Relaxed structures from a DFT study of W(CO)6 adsorbed on Si(110), with one H on each top Si atom

They can include metastable forms and reference structures, such as a clean host or a free molecule. Learned potentials proposed many of the starting structures, and made any amorphous part.

A slab (C6H24O6Si60W), relaxed in r2SCAN+rVV10 with the first 24 atoms held:
97
Lattice="11.531 0 0 0 10.8715 0 0 0 31" pbc="T T F"
H 0 0.874 5
H 3.844 0.874 5
H 7.687 0.874 5
H 1.922 3.203 5
H 5.766 3.203 5
H 9.609 3.203 5
H 0 6.309 5
H 3.844 6.309 5
H 7.687 6.309 5
H 1.922 8.639 5
H 5.766 8.639 5
H 9.609 8.639 5
Si 0 0 6.214
Si 3.844 0 6.214
Si 7.687 0 6.214
Si 1.922 4.077 6.214
Si 5.766 4.077 6.214
Si 9.609 4.077 6.214
Si 0 5.436 6.214
Si 3.844 5.436 6.214
Si 7.687 5.436 6.214
Si 1.922 9.513 6.214
Si 5.766 9.513 6.214
Si 9.609 9.513 6.214
Si 0 1.36 8.127
Si 3.844 1.359 8.129
Si 7.687 1.36 8.127
Si 1.922 2.718 8.128
Si 5.765 2.718 8.129
Si 9.609 2.719 8.129
Si 0 6.795 8.129
Si 3.844 6.795 8.129
Si 7.687 6.795 8.129
Si 1.922 8.154 8.129
Si 5.765 8.154 8.129
Si 9.609 8.153 8.128
Si 3.844 -0.001 10.048
Si 1.923 4.079 10.046
Si 5.765 4.079 10.047
Si 9.609 4.08 10.048
Si 0.001 5.438 10.049
Si 3.844 5.439 10.049
Si 7.686 5.438 10.049
Si 1.923 9.511 10.049
Si 5.765 9.511 10.049
Si 9.609 9.511 10.047
Si 0 10.87 10.044
Si 7.687 10.87 10.044
Si 0 1.358 11.96
Si 3.844 1.36 11.967
Si 7.688 1.358 11.96
Si 1.921 2.718 11.964
Si 5.766 2.718 11.964
Si 9.609 2.717 11.965
Si 0.002 6.797 11.97
Si 3.844 6.792 11.975
Si 7.685 6.797 11.97
Si 1.924 8.158 11.974
Si 5.763 8.158 11.974
Si 9.609 8.154 11.969
Si 7.691 -0.001 13.875
Si 11.527 -0.001 13.875
Si 1.919 4.08 13.878
Si 5.768 4.08 13.878
Si 9.609 4.083 13.877
Si -0.001 5.426 13.879
Si 3.844 5.421 13.888
Si 7.688 5.426 13.879
Si 1.918 9.528 13.887
Si 5.769 9.528 13.887
Si 9.609 9.524 13.877
Si 3.844 10.867 13.881
H 3.844 0.883 15.089
H 7.709 0.892 15.071
H 11.509 0.893 15.07
H 1.903 3.19 15.08
H 5.785 3.19 15.081
H 9.609 3.211 15.092
H 0 6.297 15.094
H 3.844 6.306 15.092
H 7.687 6.297 15.095
H 1.92 8.646 15.094
H 5.767 8.646 15.094
H 9.609 8.653 15.092
O 3.842 4.032 17.123
O 1.591 10.87 17.201
O 6.088 10.863 17.202
C 2.397 0.524 17.819
C 5.283 0.518 17.819
C 3.843 3.081 17.756
W 3.842 1.422 18.958
C 2.393 2.299 20.111
C 5.301 2.288 20.107
C 3.833 10.673 20.21
O 6.118 2.768 20.745
O 1.585 2.786 20.755
O 3.826 9.773 20.914

A slab (C6H24O6Si60W), relaxed in r2SCAN+rVV10 with the first 24 atoms held:
97
Lattice="11.531 0 0 0 10.8715 0 0 0 31" pbc="T T F"
H 0 0.874 5
H 3.844 0.874 5
H 7.687 0.874 5
H 1.922 3.203 5
H 5.766 3.203 5
H 9.609 3.203 5
H 0 6.309 5
H 3.844 6.309 5
H 7.687 6.309 5
H 1.922 8.639 5
H 5.766 8.639 5
H 9.609 8.639 5
Si 0 0 6.214
Si 3.844 0 6.214
Si 7.687 0 6.214
Si 1.922 4.077 6.214
Si 5.766 4.077 6.214
Si 9.609 4.077 6.214
Si 0 5.436 6.214
Si 3.844 5.436 6.214
Si 7.687 5.436 6.214
Si 1.922 9.513 6.214
Si 5.766 9.513 6.214
Si 9.609 9.513 6.214
Si 0.001 1.36 8.129
Si 3.844 1.36 8.128
Si 7.688 1.36 8.128
Si 1.923 2.718 8.129
Si 5.766 2.718 8.129
Si 9.61 2.718 8.129
Si 0.001 6.795 8.128
Si 3.844 6.795 8.128
Si 7.688 6.795 8.129
Si 1.923 8.154 8.129
Si 5.766 8.154 8.128
Si 9.61 8.154 8.128
Si 0.002 0.003 10.049
Si 3.844 0.003 10.048
Si 7.689 0.003 10.048
Si 5.766 4.077 10.049
Si 9.611 4.077 10.049
Si 0.002 5.436 10.047
Si 3.844 5.436 10.046
Si 7.689 5.435 10.049
Si 1.923 9.515 10.048
Si 5.767 9.516 10.044
Si 9.611 9.516 10.045
Si 1.923 4.076 10.05
Si 0.004 1.358 11.973
Si 3.843 1.358 11.971
Si 7.689 1.36 11.969
Si 1.924 2.724 11.977
Si 5.766 2.717 11.969
Si 9.613 2.718 11.97
Si 0.001 6.797 11.965
Si 3.847 6.797 11.963
Si 7.689 6.798 11.965
Si 1.924 8.155 11.968
Si 5.768 8.158 11.961
Si 9.611 8.157 11.962
Si 1.925 4.096 13.89
Si 5.768 4.088 13.878
Si 9.611 4.088 13.879
Si -0.001 5.435 13.879
Si 3.85 5.436 13.877
Si 7.689 5.431 13.877
Si 1.925 9.521 13.881
Si 5.771 9.517 13.875
Si 9.608 9.517 13.877
Si -0.001 10.861 13.886
Si 3.849 10.862 13.884
Si 7.689 10.862 13.878
H 0.002 0.873 15.091
H 3.847 0.877 15.087
H 7.689 0.863 15.093
H 1.926 3.216 15.097
H 5.767 3.218 15.094
H 9.611 3.218 15.095
H 3.87 6.327 15.077
H 7.689 6.303 15.092
H 11.513 6.323 15.083
H 1.927 8.637 15.091
H 5.785 8.623 15.072
H 9.594 8.625 15.075
O 1.977 5.608 17.142
O 11.226 9.604 17.209
O 4.211 9.656 17.186
C 1.979 6.56 17.774
C 0.513 9.097 17.826
C 3.407 9.131 17.805
W 1.979 8.229 18.962
C 0.553 7.36 20.15
C 3.46 7.397 20.106
C 1.972 9.871 20.187
O 4.292 6.941 20.743
O 11.288 6.881 20.815
O 1.968 10.785 20.872

A slab (C6H24O6Si60W), relaxed in r2SCAN+rVV10 with the first 24 atoms held:
97
Lattice="11.531 0 0 0 10.8715 0 0 0 31" pbc="T T F"
H 0 0.874 5
H 3.844 0.874 5
H 7.687 0.874 5
H 1.922 3.203 5
H 5.766 3.203 5
H 9.609 3.203 5
H 0 6.309 5
H 3.844 6.309 5
H 7.687 6.309 5
H 1.922 8.639 5
H 5.766 8.639 5
H 9.609 8.639 5
Si 0 0 6.214
Si 3.844 0 6.214
Si 7.687 0 6.214
Si 1.922 4.077 6.214
Si 5.766 4.077 6.214
Si 9.609 4.077 6.214
Si 0 5.436 6.214
Si 3.844 5.436 6.214
Si 7.687 5.436 6.214
Si 1.922 9.513 6.214
Si 5.766 9.513 6.214
Si 9.609 9.513 6.214
Si 0.001 1.359 8.129
Si 3.844 1.359 8.129
Si 7.687 1.359 8.129
Si 1.923 2.717 8.129
Si 5.765 2.717 8.129
Si 9.61 2.717 8.128
Si 0 6.795 8.128
Si 3.844 6.795 8.129
Si 7.688 6.795 8.128
Si 1.922 8.154 8.128
Si 5.766 8.154 8.128
Si 9.61 8.154 8.129
Si 0.001 0.001 10.049
Si 7.687 0.001 10.049
Si 1.923 4.075 10.049
Si 5.765 4.075 10.048
Si 9.61 4.075 10.047
Si 0.001 5.433 10.044
Si 3.844 5.434 10.048
Si 7.688 5.433 10.044
Si 1.923 9.513 10.047
Si 5.765 9.514 10.047
Si 9.61 9.514 10.048
Si 3.844 0.002 10.05
Si 0.002 1.36 11.97
Si 3.844 1.354 11.977
Si 7.686 1.36 11.97
Si 1.925 2.72 11.973
Si 5.764 2.72 11.972
Si 9.61 2.717 11.969
Si 0 6.792 11.961
Si 3.844 6.794 11.968
Si 7.688 6.792 11.961
Si 1.921 8.152 11.964
Si 5.767 8.152 11.964
Si 9.61 8.151 11.965
Si 1.919 4.089 13.886
Si 5.77 4.088 13.885
Si 9.61 4.087 13.878
Si 3.845 5.428 13.882
Si 7.692 5.433 13.875
Si 11.528 5.433 13.876
Si 1.919 9.514 13.879
Si 5.77 9.514 13.878
Si 9.61 9.518 13.877
Si 0 10.861 13.879
Si 3.845 10.853 13.89
Si 7.689 10.861 13.878
H 0.001 0.86 15.094
H 3.845 0.862 15.097
H 7.688 0.86 15.094
H 1.921 3.204 15.09
H 5.768 3.203 15.089
H 9.61 3.215 15.093
H 3.845 6.313 15.091
H 7.707 6.326 15.072
H 11.513 6.325 15.073
H 1.902 8.625 15.081
H 5.788 8.623 15.079
H 9.61 8.646 15.092
O 3.862 9.359 17.145
O 1.595 5.349 17.2
O 6.115 5.331 17.192
C 5.306 5.848 17.811
C 2.41 5.859 17.818
C 3.863 8.406 17.776
W 3.864 6.735 18.962
C 2.419 7.596 20.133
C 5.325 7.585 20.121
C 3.862 5.094 20.188
O 1.613 8.073 20.786
O 6.142 8.055 20.766
O 3.861 4.181 20.873

A slab (C6H24O6Si60W), relaxed in r2SCAN+rVV10 with the first 24 atoms held:
97
Lattice="11.531 0 0 0 10.8715 0 0 0 31" pbc="T T F"
H 0 0.874 5
H 3.844 0.874 5
H 7.687 0.874 5
H 1.922 3.203 5
H 5.766 3.203 5
H 9.609 3.203 5
H 0 6.309 5
H 3.844 6.309 5
H 7.687 6.309 5
H 1.922 8.639 5
H 5.766 8.639 5
H 9.609 8.639 5
Si 0 0 6.214
Si 3.844 0 6.214
Si 7.687 0 6.214
Si 1.922 4.077 6.214
Si 5.766 4.077 6.214
Si 9.609 4.077 6.214
Si 0 5.436 6.214
Si 3.844 5.436 6.214
Si 7.687 5.436 6.214
Si 1.922 9.513 6.214
Si 5.766 9.513 6.214
Si 9.609 9.513 6.214
Si 0 1.36 8.127
Si 3.843 1.359 8.129
Si 7.687 1.36 8.128
Si 1.921 2.718 8.129
Si 5.765 2.718 8.129
Si 9.609 2.718 8.129
Si 0 6.794 8.13
Si 3.843 6.795 8.128
Si 7.687 6.795 8.128
Si 1.922 8.154 8.13
Si 5.765 8.153 8.127
Si 9.609 8.153 8.128
Si -0.001 0 10.045
Si 3.843 0 10.049
Si 7.688 -0.001 10.046
Si 1.922 4.076 10.049
Si 5.764 4.077 10.049
Si 9.608 4.078 10.048
Si 3.842 5.437 10.048
Si 7.686 5.435 10.047
Si 1.921 9.513 10.05
Si 5.765 9.513 10.044
Si 9.609 9.512 10.047
Si 0.001 5.436 10.05
Si 3.844 1.358 11.969
Si 7.687 1.354 11.967
Si 11.529 1.361 11.961
Si 1.922 2.718 11.97
Si 5.767 2.716 11.967
Si 9.607 2.718 11.968
Si 0.001 6.795 11.971
Si 3.842 6.797 11.967
Si 7.686 6.793 11.966
Si 1.921 8.159 11.975
Si 5.765 8.154 11.961
Si 9.608 8.151 11.967
Si 11.519 0 13.872
Si 1.924 4.085 13.883
Si 5.766 4.083 13.877
Si 9.61 4.085 13.879
Si 0.002 5.427 13.882
Si 3.846 5.427 13.875
Si 7.687 5.426 13.878
Si 1.914 9.535 13.885
Si 5.765 9.513 13.876
Si 9.606 9.518 13.875
Si 3.848 10.863 13.882
Si 7.685 10.861 13.881
H 3.866 0.87 15.093
H 7.691 0.873 15.084
H 11.496 0.885 15.074
H 1.927 3.209 15.094
H 5.764 3.21 15.092
H 9.607 3.212 15.093
H 0.002 6.302 15.096
H 3.854 6.304 15.085
H 7.686 6.301 15.091
H 5.757 8.617 15.072
H 9.613 8.647 15.091
H 1.907 8.66 15.097
O 1.739 0.916 17.174
O 6.103 10.482 17.265
O 2.732 7.292 17.431
C 2.382 0.238 17.831
C 5.168 10.268 17.888
C 3.021 8.247 17.988
W 3.52 9.925 19.055
C 4.01 0.7 20.169
C 4.651 8.757 20.301
C 1.885 9.623 20.252
O 4.283 1.616 20.794
O 0.974 9.46 20.921
O 5.279 8.105 20.997
